First-principles data

Compound & Symmetry & Theory & Remark & Energy of mixing from MgZnSn2O6 and MgZnGe2O6 in the R3 structure [meV/atom] \\
\hline
Mg2Zn2SnGe3O12 & R3 & PBEsol & doubtful: it includes the strain energy of another functional's geometry & 15.05 \\